Computed values

gaseous LiC11H28NOSi2, the monomer of Li2(hmds)2(C5H10O)2 (C5H10O has SMILES C1CCOCC1), from the crystal, s.g. P21/c, 4 f.u./primitive cell; rev-vdW-DF2; μ: 7.07 D
gaseous ZnH2; ωB97X-D3(BJ); μ: 0.00 D
gaseous Nb(CH3)2Cl2I; ωB97X-D3(BJ); μ: 0.89 D
pair of neutral Re and Tl atoms in vacuum, positive sign corresponds to δ+ on Tl, lowest electronic state obtained; scalar-relativistic r2SCAN; net electric dipole at a pair distance of 1.6 Å: -0.31 D; net electric dipole at a pair distance of 1.8 Å: 0.29 D; net electric dipole at a pair distance of 2 Å: -0.77 D; net electric dipole at a pair distance of 2.2 Å: -0.61 D; net electric dipole at a pair distance of 2.4 Å: 0.06 D; net electric dipole at a pair distance of 2.6 Å: 0.16 D
gaseous MoO(NH2)3Cl; ωB97X-D3(BJ); μ: 2.70 D
gaseous Ta(CH3O)3(OH)2; ωB97X-D3(BJ); μ: 0.86 D
gaseous MgC10H23N, the monomer of Mg2(NiPr2)2(tBu)2, from the crystal, s.g. P21/c, 4 f.u./primitive cell; rev-vdW-DF2; μ: 1.10 D
gaseous Hf(NH2)4; ωB97X-D3(BJ); μ: 0.00 D
gaseous Hf(NHSiH2NHSiH2(cyclo[CHCHCHCHCH]))CpCl2; ωB97X-D3(BJ); μ: 2.97 D
gaseous Ta(NH2NH)(CO)4; ωB97X-D3(BJ); μ: 6.46 D
gaseous Ni(tBu-dad)2, from the crystal with space group P21/c; rev-vdW-DF2; μ: 0.02 D; lowest harmonic frequency ω_min: 41 cm-1; mean Ni-N bond length: 1.892 Å
gaseous WO(CH3S)Cl3; ωB97X-D3(BJ); μ: 3.68 D
gaseous Co(SiCl3)Cl; ωB97X-D3(BJ) (remark: a ground state's spin is unsure); μ: 0.44 D
gaseous TaH2(SiHF2)Cp2; ωB97X-D3(BJ); μ: 5.50 D
gaseous W(NH2)4F2; ωB97X-D3(BJ); μ: 2.10 D
gaseous RuH(C6H6)(PH2); ωB97X-D3(BJ); μ: 2.96 D
gaseous Si(NH2)3(OC(CH3)(CHC(O)(CH3))); ωB97X-D3(BJ); μ: 2.13 D
gaseous Ga(OH)2F; ωB97X-D3(BJ); μ: 0.75 D
gaseous Ti(MeCp)H3, name: trihydrido(methylcyclopentadienyl)titanium; ωB97M-V without VV10//ωB97X-D3(BJ); dipole moment μ: 2.47 D
gaseous Rh(iPr-amd)(C2H4), name: (N,N'-diisopropylacetamidinato)(ethylene)rhodium; ωB97M-V without VV10//ωB97X-D3(BJ); dipole moment μ: 2.34 D
gaseous SiI4; ωB97X-D3(BJ); μ: 0.00 D
gaseous Co(CO)(NO)(py), name: carbonyl(nitrosyl)(pyridine)cobalt; ωB97M-V without VV10//ωB97X-D3(BJ) (remark: spin-contaminated); dipole moment μ: 8.76 D
gaseous RhCl2F4; ωB97X-D3(BJ) (remark: a species has a lower, rearranged form); μ: 3.29 D
gaseous Ta(CH3C(O)O)Cl4; ωB97X-D3(BJ); μ: 3.50 D
gaseous Pb(C14H23)2 (C14H23 has SMILES CC(C)c1cc(C(C)C)c(C(C)C)[cH-]1), from the P-1 polymorph, 1 formula unit per primitive cell; rev-vdW-DF2; μ: 0.10 D; lowest harmonic frequency ω_min: 11 cm-1; mean Pb-C bond length: 2.782 Å
gaseous Ta(CH3O)(CH3)3Cl; ωB97X-D3(BJ); μ: 4.39 D
gaseous Ti(CH3C(O)O)Cl3; ωB97X-D3(BJ); μ: 4.29 D
gaseous Cu(nacnac)(PF3), name: (N,N'-dimethyl-2,4-pentanediiminato)(trifluorophosphine)copper; ωB97M-V without VV10//ωB97X-D3(BJ); dipole moment μ: 0.97 D
gaseous MoO(SiHCl2)Cl2; ωB97X-D3(BJ); μ: 1.04 D
gaseous MoH2(CH3O)(EtCp); ωB97X-D3(BJ); μ: 1.22 D
gaseous Ta(SiH3NC(CH3)3)(N(CH3)2)3(SiH3); ωB97X-D3(BJ); μ: 2.22 D
gaseous Fe(chd)(CO)3, name: tricarbonyl(1,3-cyclohexadiene)iron; ωB97M-V without VV10//ωB97X-D3(BJ); dipole moment μ: 2.00 D